Calculated properties

formula & space group & system & method & remark & result \\
\hline
loss of one H atom from adsorbed CH$_3$CH$_2$I to the Ir(111) surface, leaving CH$_3$CHI* and H*, at an iodine precoverage of 4.8 atoms per nm² & - & cell cross-section 1.03 nm^2 & r2SCAN+rVV10//rev-vdW-DF2 & the same calculation in rev-vdW-DF2 missed its lab check on clean surfaces' barriers & activation energy from the adsorbed reactant 0.95 eV; E$_a$,app (from the gas-phase reactant) 0.19 eV; coverage-induced shift of the transition-state energy from its clean-surface value, both relative to the gas phase 0.83 eV \\
Rh & Fm$\bar{3}$m & Ti_Rh + H_i defect complex, 108-site supercell, pair separation 1.90 Å, 3 common host neighbors, H coordinated by 3 Rh & RPBE on rescaled r2SCAN geometries & not checked against measurements & binding energy of the complex (positive if association is favoured) -0.220 eV \\
amorphous In-Ga oxide (In:Ga = 1:2) & - & O atom (bonded to 2 In and 1 Ga; to 2 In and 2 Ga without the defect; 3.98 Å from the defect) at interstitial H (charge -1; as a hydroxyl; nearest metals Ga at 2.4 Å, Ga at 2.5 Å, Ga at 2.6 Å, Ga at 2.6 Å and In at 2.8 Å) & r2SCAN & not checked against measurements; a learned potential made the glass; metals trap two of the electrons, and in HSE06 such forms are almost never as stable as charge +1; includes a lasting rearrangement of the glass; without the cell's charged background, about 0.2 eV higher per unit of positive charge; with the core hole its sign may differ & initial-state O 1s binding energy relative to the average for oxygen in the defect-free film -0.12 eV; change in the atom's initial-state O 1s binding energy on introducing the defect -0.36 eV \\
hydroxyl-covered (0001) face of alpha-Al$_2$O$_3$ with 15.3 bridged OH groups/nm² & - & band of the O-H stretch of OH bonded to two Al (3 modes per cell) at the reacting site after the step O-H* + HfI4 → O-HfI3* + HI, supercell cross-section 1.4 nm² & PBEsol & not checked against measurements; the product may have lower forms; rough, from few k-points & total in-plane IR intensity per cell (both components added) 170 km/mol \\
near-interface C_Si defect in Al$_2$O$_3$/4H-SiC(0001) & - & 3.4 Å into 4H-SiC from interface 1 (Si face, (0001), 4H-SiC/Al$_2$O$_3$), site bonded to 4 C & HSE06 & one site in one model; one charge is only metastable; this method missed its lab check & E(-1/-2) − E$_V$ in terms of the 4H-SiC valence band edge 3.15 eV; thermodynamic charge-transition level ε(-1/-2) below the conduction-band minimum of 4H-SiC -0.01 eV; Fermi level above the amorphous Al$_2$O$_3$ VBM at which charge states -1 and -2 have equal formation energy 4.70 eV; E$_{CBM}$(a-Al$_2$O$_3$) − ε(-1/-2) 0.74 eV \\
BBr$_2$ + GeH$_3$Br abstraction channel of the gas-phase BBr$_3$ + GeH$_3$ reaction & - & - & ωB97X-D3(BJ) & - & Δ$_r$S(298 K, 1 bar) 15.1 J/(mol K); ΔZPE of reaction 4.5 kJ mol⁻¹ \\
amorphous 3:2:1 indium-gallium-zinc oxide & - & O atom (bonded to 2 In and 1 Ga; 2.97 Å from the defect) at an O vacancy holding one H (charge -1; as H on metal; the missing O was bonded to 1 In, 1 Ga and 2 Zn; nearest metals Ga at 1.8 Å, Zn at 2.1 Å, In at 2.4 Å, Zn at 2.7 Å and Ga at 3.2 Å) & r2SCAN & such values missed their lab check; a learned potential made the glass; it may ionize in a larger cell; metals trap two of the electrons, and in HSE06 such forms are almost never as stable as charge +1; the sign means little, as η is near 1 & nuclear quadrupole coupling constant C_Q of ¹⁷O 4.44 MHz; electric-field-gradient (EFG) asymmetry η 0.90 \\
scission of surface-bound SiClCH3 into surface-bound CH3 and SiCl on the Co/Si termination of CoSi2(110) & - & - & rev-vdW-DF2 & - & C-Si bond length in the transition state (breaking bond) 2.43 Å; magnitude of the imaginary frequency at the transition state in the rigid-slab approximation 187 cm⁻¹; q$_{ads}$(TS), net Bader charge -0.13 e; ZPE correction to E$_a$,fwd -0.02 eV \\
the reaction Si2H6* + F* → SiH3SiH2* + HF* on Si-terminated MnP-type RhSi(011) (axes b < a < c) precovered with 10.1 F per nm² & - & 1.58 nm² cell & RPBE//rev-vdW-DF2 & the surface itself rearranges; an adsorbed state may be short-lived; the layer has a lower arrangement that the search missed; the barrier may be too high, as the path starts above the reactants' lowest state; the layer rearranges into a lower form than its reference; may include a further rebuilding of the surface; a lower path, on which other bonds change too, may exist & activation energy relative to the separately adsorbed reactants 3.00 eV \\
CoSi & P2$_1$3 & sulfur in an interstitial position, 1 bar S$_2$ atmosphere, in the absence of compound formation & r2SCAN & not checked against measurements; the small cell strains the interstitial, raising its energy & log₁₀ c$_{eq}$ (dissolved S atoms per host atom, T = 100 °C) -92.5; log₁₀ c$_{eq}$ (dissolved S atoms per host atom, T = 400 °C) -53.5; log₁₀ c$_{eq}$ (dissolved S atoms per host atom, T = 800 °C) -35.4 \\
amorphous In-Zn oxide (In:Zn = 1:3) & - & Zn atom (bonded to 4 O; 2.45 Å from the defect) at an O vacancy with one H 3.9 Å away (charge -1; as H on metal; the missing O was bonded to 1 In and 3 Zn; the metals nearest to the vacant site are Zn at 1.5 Å, Zn at 1.7 Å, Zn at 1.8 Å, Zn at 2.6 Å and Zn at 2.9 Å) & r2SCAN & not checked against measurements; a learned potential made the glass; metals trap two of the electrons, and in HSE06 such forms are almost never as stable as charge +1; without the cell's charged background, about 0.2 eV higher per unit of positive charge; with the core hole its sign may differ & initial-state Zn 1s binding energy relative to the average for zinc in the defect-free film -0.36 eV; change in the atom's initial-state Zn 1s binding energy on introducing the defect 0.00 eV \\
bare MgO (100) substrate & - & Ta atom (bonded to 5 Cl, and to O of the surface) of intact adsorbed TaCl5, adsorbed at a surface density of 0.71 × 10¹⁴ per cm² & r2SCAN+rVV10 & a bond of the surface opens & smallest bonded Ta–Cl distance 2.34 Å; d$_{max}$(Ta–Cl) 2.39 Å; interatomic distance of the Ta-O bond (adsorbate to substrate) 1.93 Å; height above the topmost non-hydrogen atom of the adsorbate-free surface 2.6 Å \\
interstitial O near the interface of amorphous HfO2 on amorphous Al2O3 & - & 4.4 Å into the amorphous HfO2 from interface 2, bonded to 1 Hf + 2 O at charge +2, bonded to 3 Hf at charge -2 & TASK & one site in one model; one charge is only metastable; the glass itself may hold the carrier; the same calculation in HSE06 missed its lab check & Fermi level above the amorphous HfO$_2$ VBM at which charge states +1 and 0 have equal formation energy -0.10 eV \\
gaseous Mo(OH)3 & - & name: trihydroxomolybdenum & binary-encounter-Bethe (BEB) theory on G0W0 levels//ωB97X-D3(BJ) & not checked against measurements & maximum of the total ionization cross section σ$_{ion}$(E) for electron collisions 11.9 Å²; electron energy at the peak of the ionisation cross section 84 eV \\
GaSe-like AlTe monolayer supported on a polar α-In$_2$Se$_3$-like In$_2$S$_3$ monolayer & - & 1×1 on 1×1 cells, the polar layer strained to fit, as the polar layer's dipole switches from away from GaSe-type AlTe to toward it & r2SCAN+rVV10 & not checked against measurements; rough, as the gap is nearly or fully closed & ΔE per unit area 2.06 meV Å⁻²; variation of the out-of-plane electrostatic potential step Δφ (upper vacuum minus lower vacuum) 2.492 V; change in the mean electrostatic potential at GaSe-type AlTe's atoms relative to the polar layer's 1.070 V \\
amorphous 3:1:1 indium-gallium-zinc oxide & - & O atom (neighbours In at 2.03 Å (which has 5 O), In at 2.04 Å (5 O), In at 2.16 Å (6 O); 3.88 Å from the defect) at an O vacancy (charge 0; the missing O was bonded to 1 In and 2 Ga; nearest metals In at 1.4 Å, Ga at 1.8 Å, Ga at 2.3 Å, In at 3.5 Å and In at 3.5 Å) & r2SCAN & such values missed their lab check; a learned potential made the glass; it may ionize in a larger cell & nuclear quadrupole coupling constant C_Q of ¹⁷O 5.80 MHz; electric-field-gradient (EFG) asymmetry η 0.11 \\
uncoated AlN(10$\bar{1}$0) substrate & - & ordered monolayer of the carboxylic acid C7H6O2 (R-COOH → RCOO* + H*, R = phenyl, H* on a surface anion), packing density 3.24 molecules/nm², 1 per supercell & rev-vdW-DF2 & this kind of calculation missed its lab check; such changes were mostly too negative & coating-induced vacuum level shift without band bending -1.76 eV \\
clean W(110) surface & - & band of the bend of CH bonded to two C and two W (mixed with the bend of CH bonded to two C and W; the highest in wavenumber of 5 such; 2 modes per cell) at the reacting site after the step RuCp2 → Ru(C5H5)* + C5H5*, supercell cross-section 1.1 nm² & PBEsol & not checked against measurements; the product may have lower forms & absolute IR intensity A per cell (E-field perpendicular to the surface) 0.1 km/mol \\
reaction ScBr* + H* → Sc* + HBr* on Sc/Si-terminated ScSi(010) (axes c < a < b) & - & - & rev-vdW-DF2 & this method puts whole depositions too far uphill & reaction energy relative to isolated adsorbed species, without coadsorbate interactions 3.07 eV \\
RuCl2(CO)3 adsorbed on Al-terminated RuAl(100) precovered with 3.7 Cl per nm² & - & 1.07 nm² cell & r2SCAN+rVV10//rev-vdW-DF2 & the same calculation in rev-vdW-DF2 missed its lab check on clean surfaces; an adsorbed state may be short-lived; it may split as it lands; the search may have missed a lower arrangement of the layer & weakening of adsorption relative to the clean surface (positive if weaker) 0.24 eV \\
ZnO & - & copper-sodium pair ($\mathrm{Cu_{Zn}}$–$\mathrm{Na_{Zn}}$), charge -1, spin 1/2, about Cs symmetry, nucleus: Cu with 4 O at 1.86 to 2.00 Å, part of the defect and with the most spin & r2SCAN on HSE06 geometries & transition-metal guests' couplings missed their lab check; the orbital term is left out, and may be large & axial hyperfine parameter b of copper-63 (A∥ = a$_{iso}$ + 2b) 220 MHz \\
ordered Mg$_{0.5}$Zn$_{0.5}$O & Pmc2$_1$ & rhodium substitutional on magnesium, alloy with an ordered atomic arrangement & G₀W₀@r2SCAN + r2SCAN relaxation energies & less sure for a partly filled d or f shell; an unsure finite-size correction; the host's gap may be too narrow; not converged with the cell's size; not checked against measurements & trap level E$_t$ − E$_v$ (2+/3+) 0.67 eV \\
Ge & - & boron-sulfur pair ($\mathrm{B_{Ge}}$–$\mathrm{S_{Ge}}$), at the measured lattice, charge 0, spin 1/2, about Cs symmetry, nucleus: B with 1 S at 2.01 Å and 3 Ge at 2.13 to 2.18 Å, part of the defect, 4.16 Å from the atom with the most spin & r2SCAN on HSE06 geometries & - & C$_Q$(¹¹B) 1.11 MHz; N↑ − N↓ in the atom's Voronoi cell 0.013 electrons \\
Si(100)-(2×1), with one H on each dimer atom & - & band of the C-C stretch of CH bonded to two C and Hf (mixed with the bend of CH bonded to two C and Hf; the 2nd highest in wavenumber of 3 such; 5 modes per cell) at the reacting site after the step Si-H* + Hf(MeCp)2Me(OMe) → Si-Hf(MeCp)2(OMe)* + CH4, 1.2 nm² cell & rev-vdW-DF2 & the product may have lower forms & d$_{avg}$ of the bonds involved in the stretching mode 1.421 Å \\